Calculated properties

Co3Ge (space group Cmcm, orthorhombic) by r²SCAN -> unscreened Drude plasma frequency ħω_p 5.26 eV, smallest principal Drude plasma energy ħω_p 4.67 eV, position of the lowest plasmon resonance 20.36 eV, αs (opaque sample) 39 %, visible light transmittance of a 10 nm film 22 %, hyperbolic bandwidth 0.00 eV
Ba4SrTe5 (space group R-3m, rhombohedral) by r²SCAN+rVV10 -> bulk elastic modulus 33 GPa
Y2NiN2 (space group I4/mmm, tetragonal) by r²SCAN -> minimum Ni–N interatomic distance 1.88 Å, minimum Y–N interatomic distance 2.31 Å
LiBeP (space group P4/nmm) by r²SCAN+SOC -> hole-band spin splitting 0.00 meV, spin-splitting parameter α of the valence band 0.00 eV Å, CB spin splitting 0.00 meV, spin-splitting parameter α of the conduction band 0.00 eV Å
Cs2ScGaS4 (space group Fddd, orthorhombic) by r²SCAN+SOC -> hole-band spin splitting 0.00 meV, spin-splitting parameter α of the valence band 0.00 eV Å, CB spin splitting 0.00 meV, spin-splitting parameter α of the conduction band 0.00 eV Å
Sr3Au4Al4 (space group I-43m, cubic) by r²SCAN (remark: metallic, and in good metals electrons carry most of the heat) -> bulk/shear modulus ratio 4.12, longitudinal speed of sound 3.50 km/s, transverse elastic wave velocity vt 1.50 km/s, Debye sound velocity vD 1.69 km/s, θD 176 K, minimum lattice thermal conductivity κ_min 0.44 W/m·K
Ba2LaF7 (space group Cm, monoclinic) by r²SCAN -> average Bader charge of Ba 1.72 e, average Bader charge of La 2.40 e, average Bader charge of F -0.83 e
YMg14Si (space group Amm2, orthorhombic) by r²SCAN -> average Bader charge of Si -2.83 e
Zr2Pd2InSb (space group I-42d, tetragonal) by r²SCAN -> bulk elastic modulus 126 GPa
Y3RuPd2 (space group P4/mmm, tetragonal) by r²SCAN -> interband part of Im ε(ω) at a photon energy of 3 eV 7.4, interband part of Im ε(ω) at a photon energy of 5 eV 8.4
ZnInSn2 (space group P4/mmm, tetragonal) by r²SCAN -> enthalpy of formation 0.2 eV/atom
Sc6Fe2Ga (space group Immm, orthorhombic) by r²SCAN -> mean atomic volume 20 A^3/atom
Cd2SnSiAs4 (space group I-4, tetragonal) by r²SCAN+rVV10 -> Sn-site Vzz -0.66 ×10²¹ V/m², electric field gradient asymmetry η at the tin nucleus 0.00, Si-site Vzz 0.165 ×10²¹ V/m², electric field gradient asymmetry η at the silicon nucleus 0.00, As-site Vzz -13.8 ×10²¹ V/m², electric field gradient asymmetry η at the arsenic nucleus 0.83
MnInAlF6 (space group P312) by r²SCAN+U -> enthalpy of formation -3.1 eV/atom
GaCrRuO6 (space group P42nm, tetragonal) by r²SCAN+U -> electron density-of-states effective mass 2.7 m_0, Nc at 300 K 1.1e+20 cm⁻³, energy difference from the first conduction band to the next with the same spin 0.08 eV, hole eff. mass 3.4 m_0, hole density-of-states effective mass 6.0 m_0, VB effective density of states at 300 K 3.7e+20 cm⁻³
KGdSiSe4 (space group P21, monoclinic) by r²SCAN+rVV10 -> largest sphere-integrated spin magnetic moment 7.00 μ_B, average spin splitting within 1 eV below the valence band maximum 0.009 eV, mean spin-splitting energy over the first 1 eV of the unoccupied bands 0.005 eV, energy of the lowest competing magnetic order relative to the lowest altermagnetic order 0.0 meV per magnetic atom
LaAgSn (space group P63/mmc, hexagonal) by HSE -> theoretical band gap 0.0 eV
CsSbO(OH)4 (space group P-1) by r²SCAN -> oxygen 2p occupation number per atom 5.1, occupied O 2p band center relative to the valence band maximum -2.16 eV, hydrogen 1s occupation number per atom 0.3, occupied H 1s band center relative to the valence band maximum -5.41 eV
Na2SrThBr8 (space group P2/m, monoclinic) by r²SCAN+rVV10 shifted to the HSE06 gap -> static refractive index n(0) 1.77, high-frequency dielectric constant 3.13, refractive index at a wavelength of 589 nm 1.80, optical anisotropy Δn in the long-wavelength limit 0.034, optical anisotropy Δn (589 nm) 0.038, constringence 30
Zn3In2O6 (space group P21/m, monoclinic) by r²SCAN -> elastic constant C11 235 GPa, elastic constant C12 149 GPa, elastic constant C13 116 GPa, elastic constant C22 238 GPa, elastic constant C23 115 GPa, elastic constant C33 142 GPa
SrIrGe3 (space group I4mm, tetragonal) by r²SCAN -> wavelength at the reflectance minimum 460 nm, dip reflectance 42 %
C12H12CuN4O4 (space group C2/c, monoclinic) by r²SCAN+rVV10 -> hydrostatic pressure coefficient of the energy gap 18.0 meV/GPa, theoretical volume deformation potential of the band gap aV -0.29 eV, theoretical change in the smallest direct energy gap per unit volumetric strain -0.35 eV, bulk modulus under hydrostatic loading 16.3 GPa
La4Pd3Si (space group Pmm2, orthorhombic) by r²SCAN -> bulk elastic modulus 67 GPa
NiAuIn4 (space group P4/mmm, tetragonal) by r²SCAN -> interband part of Im ε(ω) at a photon energy of 3 eV 11, interband part of Im ε(ω) at a photon energy of 5 eV 4.3
La3YNi2 (space group C2/m) by r²SCAN -> La 5d projected DOS at the Fermi level (states/eV per La atom) 1.00, La 4f projected DOS at the Fermi level (states/eV per La atom) 0.087, Y 4d projected DOS at the Fermi level (states/eV per Y atom) 0.74, Ni 3d projected DOS at the Fermi level (states/eV per Ni atom) 0.25
Sr2Ni5Zn12 (space group R-3m) by r²SCAN -> mean atomic volume 15 A^3/atom
Zr4C3P (space group P63/mmc) by r²SCAN -> interband part of Im ε(ω) at a photon energy of 0.5 eV 8.5, interband part of Im ε(ω) at a photon energy of 0.75 eV 9.5, interband part of Im ε(ω) at a photon energy of 1 eV 18, interband part of Im ε(ω) at a photon energy of 1.25 eV 26, interband part of Im ε(ω) at a photon energy of 1.5 eV 29, interband part of Im ε(ω) at a photon energy of 2 eV 12
CaCoHf2N4 (space group Cmcm) by r²SCAN -> electron density-of-states effective mass 2.1 m_0, Nc at 300 K 7.4e+19 cm⁻³, energy difference from the first conduction band to the next with the same spin 0.00 eV, hole eff. mass 2.3 m_0, hole density-of-states effective mass 3.0 m_0, VB effective density of states at 300 K 1.3e+20 cm⁻³
Eu5Re2O12 (space group C2/m, monoclinic) by r²SCAN -> density of states at the Fermi energy including spin-orbit interaction 0.71 per eV per atom
Ti4GaAl3 (space group Pmmm, orthorhombic) by r²SCAN (remark: metallic, and in good metals electrons carry most of the heat) -> bulk/shear modulus ratio 1.49, longitudinal speed of sound 7.04 km/s, transverse elastic wave velocity vt 4.19 km/s, Debye sound velocity vD 4.63 km/s, θD 549 K, minimum lattice thermal conductivity κ_min 1.4 W/m·K
CeNi4PdH7 (space group F-43m, cubic) by r²SCAN -> real permittivity ε′ at 633 nm -4.3, imaginary permittivity ε″ at 633 nm 16
FrV2SbO8 (space group P-3, trigonal) by r²SCAN -> mean atomic volume 18 A^3/atom